| crystal | space group | system | functional | remark | result |
|---|---|---|---|---|---|
| NbC | #225 | vacancy-assisted gallium migration, occupying the C lattice site, associated with a missing C atom | RPBE on r2SCAN geometries | the same calculation in r2SCAN missed its lab check; the ideal crystal is unstable in this method | Q at fixed vacancy concentration 2.60 eV |
| 4H-SiC | P63mc | C on Si's site next to a vacancy of Si, on the hexagonal site of Si and the quasi-cubic site of Si, net spin 3 μB at charge -1 and 2 μB at charge -2 | HSE | the spin is unsure; such barriers missed their lab check, and real ones can be far lower | nonradiative electron capture barrier in the Marcus approximation, charge state -1 before capture 0.15 eV |
| amorphous SiO_x (x = 1.75) in a supercell of composition Si40O70 | - | one triplet O2 molecule, at one cell's bottleneck, in a ring of 8 Si and 8 O atoms, centred 2.3 Å from the nearest atom of the undisturbed glass, closest contact O to O 2.65 Å, at the transition state | r2SCAN+rVV10 | the glass is a bond-switching model; the search can miss sites where the gas takes an electron or reacts | molecular Bader charge -0.02 e; fraction of the gas-phase spin moment remaining localized on the molecule 0.99; length of the intramolecular bond (r_intra) 1.223 Å; greatest distance moved by any atom of the glass 0.32 Å; energy cost of deforming the glass 0.12 eV |
| reconstructed F-terminated amorphous HfO2 | - | recoil ejection of O from the surface, O sitting 3.15 Å below the top atom, 3-fold coordinated to substrate Hf, kicked straight out along the normal, lateral cell area 1.19 nm², 0 K | r²SCAN | not checked against measurements; a learned potential made the glass | frozen-geometry removal energy E_rem of neutral O 9.62 eV |
| loss of one F atom from adsorbed CF3CO to the Rh(100) surface, leaving CF2CO* and F* | - | - | RPBE//rev-vdW-DF2 | not checked against measurements | surface reaction energy ΔE, each adsorbate in its own cell 0.16 eV |
| InGaZnO4 in a low-density amorphous state at 5.53 g/cm³ | - | metal atom (of those within 4 Å) whose 1s level changes most at interstitial H (charge +1) | LAK on r2SCAN geometries | such values missed their lab check, which had only other elements; a learned potential made the glass; some sites include a lasting rearrangement of the glass | average absolute ¹¹⁵In quadrupole coupling constant C_Q over 12 sites occupied by In 246 MHz; minimum magnitude of the ¹¹⁵In quadrupolar coupling constant C_Q over 12 In sites 159 MHz; largest ¹¹⁵In NMR quadrupolar coupling magnitude C_Q among 12 sites where the atom in question is indium 326 MHz; 1σ width of the distribution of indium-115 quadrupolar coupling (C_Q) magnitudes over 12 In sites 47 MHz; average magnitude of C_Q = e²qQ/h for ¹¹⁵In over the 8 sites with In–O coordination number 5 260 MHz |
| P absorbed interstitially just beneath the TiSi(210) surface with Si/Ti termination | - | axes b < c < a, 1.0 P atoms/nm², most stable site up to 2.15 Å deep | rev-vdW-DF2 | metastable, as a structure with a displaced host atom lies over 1 eV lower | largest host-lattice atomic displacement u_max 0.70 Å; deformation energy E_def of the host lattice 1.79 eV |
| polar orthorhombic (Pca21) Hf0.5Zr0.5O2 with Sc on 3.12% of the cation sites and F on 1.56% of the anion sites | - | stress-free, one quasi-random Zr16Hf15ScO63F cell | GGA-PBEsol | not checked against measurements | lattice parameter a 5.241 Å; b lattice parameter 5.034 Å; unit-cell parameter c 5.059 Å |
| amorphous phase of In-Ga-Zn-O with 2:1:3 cation stoichiometry | - | O atom (neighbours Zn at 1.96 Å (which has 4 O), In at 2.17 Å (6 O), In at 2.20 Å (6 O), In at 2.22 Å (6 O)), defect-free, melt-quenched sample 1, broadened by 1 eV, energy scale aligned to the experimental peak of ZnO | LAK with a full core hole on r2SCAN geometries | such values missed their lab check; a learned potential made the glass | O K-edge absorption onset at a cross section of 0.25 Mb 531.94 eV; spectral centroid Ec of the oxygen K-edge absorption in the range 528 to 548 eV 538.28 eV; oxygen K-edge absorption peak energy (1st of 3 peaks) 533.8 eV; hν at the 2nd of 3 O K-edge absorption maxima 539.2 eV; O K-edge XANES peak position (peak 3 of 3) 546.0 eV |
| monoclinic ZrO2 | - | (F_i–Cl_O) defect complex, charge -1, spin 1/2, on the O site with 3 Zr at a mean 2.09 Å, about C1 symmetry, nucleus: Zr with 7 O at 2.05 to 2.28 Å, 5.63 Å from the atom with the most spin | DD-PBE0 on HSE06 geometries | not checked against measurements | quadrupole interaction constant eQV_zz/h for zirconium-91 -23.6 MHz |
| gaseous Gd(C10H10F7O2)3(bipy) (C10H10F7O2 has SMILES CC(C)(C)C(=O)C=C([O-])C(F)(F)C(F)(F)C(F)(F)F) | - | from the P21/c crystal, 4 f.u. per primitive cell, hypothetical, assumed isostructural with the Dy analogue | rev-vdW-DF2 | - | dipole moment magnitude 9.00 D; average Gd–O bond length 2.342 Å; average Gd–N bond length 2.564 Å |
| amorphous form of Ga2O3 | - | Ga atom (bonded to 5 O; 2.66 Å from the defect) at interstitial H (charge -1; as a hydroxyl; nearest metals Ga at 2.3 Å, Ga at 2.5 Å, Ga at 2.7 Å, Ga at 2.8 Å and Ga at 3.0 Å) | LAK on r2SCAN geometries | such values missed their lab check; a learned potential made the glass; metals trap two of the electrons; includes a lasting rearrangement of the glass; the sign means little, as η is near 1 | gallium-71 quadrupolar coupling C_Q 9.7 MHz |
| wurtzite GaN with 8.33% Mg and 8.33% Hf on the cation sublattice | - | film orientation (0001), +2% biaxial strain, single quasi-random Ga40Mg4Hf4N48 supercell, lowest unconstrained path located for switching 48 formula units | DFT-LDA | not checked against measurements | polarisation switching barrier 93.3 meV per formula unit |
| alpha-Al2O3 | R-3c | C on Al's site next to Ge on Al's site, in its lowest form at each charge | DD-r2SCAN | not checked against measurements | lowest of the three principal elastic dipole components, charge +2, Fermi level pinned to the VBM (positive = lattice dilation) -5.3 eV; intermediate principal value of the elastic dipole tensor (positive = expansive) for charge state +2, Fermi level at the VBM -5.3 eV; P1 in the +2 charge state for EF = Ev (elastic dipole principal values ordered P1 ≥ P2 ≥ P3, positive for dilatation of the crystal) 22.7 eV |
| amorphous In-Ga-Zn oxide (In:Ga:Zn = 2:3:1) | - | In atom (bonded to 6 O; to 5 O without the defect; 3.12 Å from the defect) at interstitial H (charge -1; as a hydroxyl; nearest metals Ga at 2.3 Å, Zn at 2.5 Å, In at 2.6 Å, Ga at 3.1 Å and In at 3.1 Å) | HSE06 on r2SCAN geometries | such values missed their lab check, which had only other elements; a learned potential made the glass; metals trap two of the electrons, and in HSE06 such forms are almost never as stable as charge +1; includes a lasting rearrangement of the glass; the sign means little, as η is near 1 | ¹¹⁵In quadrupole coupling C_Q (eQV_zz/h) 195 MHz |
| CuAl2 | I4/mcm | Ca migration by the vacancy mechanism, on Al's site, paired with a vacancy of Al | PBEsol on r2SCAN geometries | the same calculation in r2SCAN missed its lab check; an upper bound | Q at fixed vacancy concentration 0.48 eV |
| amorphous indium gallium oxide with an atomic In:Ga ratio of 3:1 | - | Ga atom (bonded to 5 O; to 6 O without the defect; 2.21 Å from the defect) at an O vacancy holding two H (charge +2; as one H on metal and a hydroxyl; the missing O was bonded to 3 In and 1 Ga; nearest metals In at 2.1 Å, Ga at 2.2 Å, In at 2.2 Å, In at 2.5 Å and In at 3.4 Å) | LAK on r2SCAN geometries | such values missed their lab check; a learned potential made the glass | gallium-71 quadrupolar coupling C_Q -15.3 MHz |
| bixbyite In2O3 | Ia-3 | Sc on In's site, C2-symmetric In site, charge +2, no free-carrier scattering | r2SCAN + T-matrix and Boltzmann transport | this method missed its lab check on dopants that give free carriers; the defect's scattering is probably a little low | critical defect concentration for a 10% drop in κL at 300 K 7.5e+19 per cm³ |
| inward diffusion of F at the stepped Ir(211) surface | - | the most weakly bound atom of an adsorbed layer of 5.5 F atoms/nm² (4 per cell), with the others left on the surface, from its most stable site on the surface to that up to 2.15 Å deep | RPBE + harmonic transition-state theory on rescaled rev-vdW-DF2 geometries and vibrations | not checked against measurements; the saddle leads to a state with a displaced host atom | log10 k (k in s⁻¹) at 200 °C -41.0; log10 k (k in s⁻¹) at 300 °C -31.7; log10 k (k in s⁻¹) at 400 °C -25.1 |
| Cs atom inserted into amorphous Si2N2O | - | charge state +1, EF at midgap, averaged over the lowest-energy site of each cell | PBEsol on r2SCAN geometries | not checked against measurements; a learned potential made the glass; the guest binds to a flaw of the glass in some cells; the glass settled further in some cells | dissolution energy relative to bulk Cs -0.94 eV; incorporation energy relative to an isolated Cs atom -1.71 eV |
| V_In–2H complex near the interface of a-HfO2 on a-In2O3 | - | 0.8 Å from interface 1 on the amorphous In2O3 side | HSE | one site in one model; a metastable level; the glass itself may hold the carrier; this method missed its lab check | (0/-1) charge transition level above the a-In2O3 VBM 0.88 eV |
| bare Mo(110) | - | band of the bend of CH bonded to two C and three Mo (mixed with the bend of CH bonded to two C and two Mo; bend of CH bonded to two C, Mo and Pt; the highest in wavenumber of 4 such; 4 modes per cell) at the reacting site after the step Pt(MeCp)Me3 → Pt(MeCp)Me2* + Me*, 1.1 nm² cell | GGA-PBEsol | such values missed their lab check in r2SCAN+rVV10; other bonds also changed, which the equation doesn't show; the product may have lower forms | ω_harm (intensity-weighted mean) 1120 cm⁻¹ |
| Ru2Al3 | #139 | freestanding (101) thin film (t = 1.26 nm), atomic layers: 21, termination: Al on both faces, as-cut spacing to next Al layer: 0.58 Å, temperature: 300 K, transport direction: [1-1-1] | PBEsol + non-self-consistent spin-orbit coupling on rescaled r2SCAN geometries | not checked against measurements | width-normalized ballistic conductance 4.97 G₀/nm; conductance per unit cross-section in the ballistic limit 0.306 ×10¹⁵ S/m²; per-area ballistic conductance ratio (G/A)/(G/A)_bulk 0.961; conductivity relative to bulk at the same constant relaxation time 0.722 |
| HfSiO4 | I41/amd | Y on Hf's site next to interstitial H, charge -1, spin 1/2, about C1 symmetry, nucleus: O with 1 Si at 1.65 Å and 2 Hf at 2.13 to 2.20 Å, 2.11 Å from the atom with the most spin | r2SCAN on HSE06 geometries | this charge is never the stable one | spin-up minus spin-down electron count in the atom's Voronoi cell 0.051 electrons |
| gaseous Co(CO)(NO)(thf) | - | name: carbonyl(nitrosyl)(tetrahydrofuran)cobalt | G0W0@ωB97X-D3(BJ)//ωB97X-D3(BJ) | not checked against measurements; spin-contaminated | EB of occupied level 1 (numbered from the HOMO, degenerate levels grouped) 7.0 eV; EB of occupied level 2 (numbered from the HOMO, degenerate levels grouped) 7.3 eV; EB of occupied level 3 (numbered from the HOMO, degenerate levels grouped) 7.4 eV; EB of occupied level 4 (numbered from the HOMO, degenerate levels grouped) 7.4 eV; EB of occupied level 5 (numbered from the HOMO, degenerate levels grouped) 7.7 eV; EB of occupied level 6 (numbered from the HOMO, degenerate levels grouped) 8.3 eV |
| clean Si(001)-(2×1) surface | - | band of the scissor of GeH2 bonded to two Ge (mixed with the scissor of GeH2 bonded to Ge; one mode per cell) at the reacting site after the step Ge2H6(g) → Ge2H5* + H* (at neighbouring atoms of two dimers in one row (bare Si and bare Ge)), cell covering 2.4 square nanometres | r2SCAN+rVV10 | not checked against measurements; the product may have lower forms | surface-normal component of the infrared intensity per cell 41 km/mol |
| InAl3As4 | #215 | K_i, ordered phase of the alloy, optimal growth conditions for incorporation, K chemical potential -0.97 eV relative to its elemental reference | r2SCAN with HSE06 band edges | a lower state may be missing; not checked against measurements | E_f(q = +1, EF = E_VBM) 2.25 eV; formation energy with the Fermi level at midgap 3.33 eV |
| ScCp2Cl adsorbed on Al/Sc-terminated Al3Sc(111) precovered with 6.9 CH3 per nm² | - | 2.03 nm² of surface per periodic cell | r2SCAN+rVV10//rev-vdW-DF2 | the same calculation in rev-vdW-DF2 missed its lab check on clean surfaces; it binds differently on the clean surface | adsorption energy penalty vs. the clean surface (positive = weaker binding) 0.57 eV |
| Al-adatom-stabilized clean AlN(000-1)-(2×2) surface | - | reaction Al(CH3)3(g) → Al(CH3)2* + CH3* (dissociative adsorption; Al(CH3)2 goes to the N rest atom and CH3 to the Al adatom) at an adatom and the nearest rest atom (bare Al and bare N), cell cross-section 1.00 nm² parallel to the surface | ωB97M-V//r2SCAN+rVV10 | r2SCAN+rVV10 missed its lab check on barriers; other bonds change too | reverse reaction barrier 2.15 eV |
| amorphous indium gallium oxide with an atomic In:Ga ratio of 1:2 | - | O atom (bonded to 1 In and 2 Ga; 2.90 Å from the defect) at interstitial H (charge -1; as H on metal; nearest metals In at 1.8 Å, In at 1.9 Å, Ga at 2.6 Å, Ga at 3.0 Å and Ga at 3.1 Å) | r²SCAN | such values missed their lab check; a learned potential made the glass; usually not the lowest form at this charge; includes a lasting rearrangement of the glass | nuclear quadrupole coupling constant C_Q of ¹⁷O 5.25 MHz; asymmetry parameter η of the electric field gradient tensor 0.76 |
| zincite (ZnO) | - | Se_O, M_tot = 0 μ_B at q = +2, M_tot = 1 μ_B at q = +1 | HSE | one vibration describes it poorly; such values missed their lab check | ħω_eff, charge state q = +2, along the +2/+1 configuration coordinate 41 meV; ħω_eff, charge state q = +1, along the +2/+1 configuration coordinate 29 meV |
| hexagonal La2O3 | #164 | (H_i–Si_La) defect complex, charge +1, spin 1/2, about C1 symmetry, nucleus: H with 1 O at 0.97 Å and 2 La at 2.79 to 2.82 Å, part of the defect, 2.79 Å from the atom with the most spin | r2SCAN on HSE06 geometries | this charge is never the stable one; probably depends on the cell's size | isotropic ¹H HFCC a_iso 0.18 MHz; ¹H anisotropic hyperfine constant b (A∥ = a + 2b) 0.81 MHz; spin-up minus spin-down electron count in the atom's Voronoi cell 0.002 electrons |